Computed values

[DFT-HSE06] Ta3Si5C8 (Pm), neutral C vacancy (site 8 of 8), 32-atom cell: density of electronic states g(E) within roughly 0.4 eV on either side of the Fermi level = 0.277 states/eV per atom
[DFT-PBEsol] orthorhombic Ti2VTa3Ge3 (Amm2): density of electronic states g(E) within roughly 0.4 eV on either side of the Fermi level = 0.830 states/eV per atom, mixing enthalpy with respect to P-62m TiTaGe and P-62m VTaGe = 16.43 meV atom⁻¹
[DFT-r2SCAN] tetragonal NiGe (P4/nmm), platinum-for-nickel substitution (PtNi), 1 in 16: density of electronic states g(E) within roughly 0.4 eV on either side of the Fermi level = 0.317 states/eV per atom
[rVV10] trigonal SnPt4Se10 (P-3m1), bismuth-for-tin substitution (BiSn), 1 in 4: density of electronic states g(E) within roughly 0.4 eV on either side of the Fermi level = 0.260 states/eV per atom
[DFT-HSE06] hexagonal NbNi2 (P6_3/mmc): density of electronic states g(E) within roughly 0.4 eV on either side of the Fermi level = 0.981 states/eV per atom
[DFT-HSE06] monoclinic GaBPSb (Cm), selenium-for-phosphorus substitution (SeP) (next to 1 B), 1 in 6: density of electronic states g(E) within roughly 0.4 eV on either side of the Fermi level = 0.155 states/eV per atom
[optPBE-vdW] MoGa5 (C2/c), Zn substituting for Ga (10-fold site), 1 in 30: density of electronic states g(E) within roughly 0.4 eV on either side of the Fermi level = 0.263 states/eV per atom
[optB88-vdW] orthorhombic Fe4Co3Ni (Pmmm), neutral cobalt vacancy (VCo) (8-fold site), 32-atom cell: density of electronic states g(E) within roughly 0.4 eV on either side of the Fermi level = 0.996 states/eV per atom, near-E_F spin polarization = -66.51 %, net spin magnetization integrated over the cell = 63.9 μ_B, largest single-site spin moment (m_max) = 2.694 μ_B
[r2SCAN+SOC] monoclinic PdAu (C2/m) (remark: doubtful: the average over energy may be far from the value at the Fermi level itself, and can even change the other way): density of electronic states g(E) within roughly 0.4 eV on either side of the Fermi level = 0.828 states/eV per atom
[SCAN] orthorhombic BaSrRu2O6 (Imm2): density of electronic states g(E) within roughly 0.4 eV on either side of the Fermi level = 0.805 states/eV per atom, largest single-site spin moment (m_max) = 0.000 μ_B
[DFT-HSE06] MgLa2Pd3As4 (C222), Cu substituting for Pd (4-fold site), 1 in 9: density of electronic states g(E) within roughly 0.4 eV on either side of the Fermi level = 0.186 states/eV per atom
[DFT-HSE06] monoclinic Zr4Nb2C3N3 (C2/m), neutral niobium vacancy (VNb), 36-atom cell: density of electronic states g(E) within roughly 0.4 eV on either side of the Fermi level = 0.161 states/eV per atom